Au8Mn3Ti (Immm, no. 71) was studied in PBEsol (remark: doubtful: it relaxed to a cell whose proportions differ from the given one's by over 8%), where its net spin moment equals 1.02 Bohr magnetons per atom.
Within optB88-vdW, C2Cr2Sr (I4/mmm, no. 139) is found to have a net spin moment of 0.14 Bohr magnetons per atom.
S4TiV (P2/m, no. 10) was studied in OFR2, where its net spin moment equals 0.17 Bohr magnetons per atom.
Within optPBE-vdW, NiPtF6 (R-3) is found to have a net spin moment of 0.25 Bohr magnetons per atom. Experimentally, it has a saturation moment per atom of 0.136 μB (LiSbF6 type, 4.2 K, magnetization vs 1/H).
Within r2SCAN, Al4CuNiRh6 (I4/mmm, no. 139) ((100) in-plane biaxial strain of -1.5%) is found to have a net spin moment of 0.16 Bohr magnetons per atom.
Within r2SCAN, B2CoMn2 (Cmmm, no. 65) is found to have a net spin moment of 1.39 Bohr magnetons per atom.
AgPd5V2 (I4/mmm, no. 139) was studied in r2SCAN (remark: not the ground state), where its net spin moment equals 0.47 Bohr magnetons per atom.
Within LDA, L12 Fe3Ga (shear strain of +4.5% between the [001] and [110] directions) is found to have a net spin moment of 1.74 Bohr magnetons per atom.
Within AM05, Cu4Fe2GeS8Si (Pm, no. 6) is found to have a net spin moment of 0.50 Bohr magnetons per atom.
Within HSE06, Fe2PdPt (P4/mmm, no. 123) is found to have a net spin moment of 1.86 Bohr magnetons per atom.
F2FeO2Sr2 (I4/mmm, no. 139) (ε = -3.6% along [110], all other strain components zero) was studied in TM, where its net spin moment equals 0.47 Bohr magnetons per atom.
Mn2RuC6As6 (P-31m) was studied in PBEsol+SOC, where its net spin moment equals 0.67 Bohr magnetons per atom.
CuCrO2 (Cmcm) (-3% uniaxial strain along [100]) was studied in r2SCAN, where its net spin moment equals 0.00 Bohr magnetons per atom.
Within LDA, Cu3Rh2 (R-3m, no. 166) (keeping the Au2Cu3 lattice) is found to have a net spin moment of 0.34 Bohr magnetons per atom.
Within r2SCAN, Co3Ga3Hf2Ni3Zr (Imm2, no. 44) is found to have a net spin moment of 0.50 Bohr magnetons per atom.
NiO6Ta2 (C2/m, no. 12) was studied in TASK, where its net spin moment equals 0.22 Bohr magnetons per atom.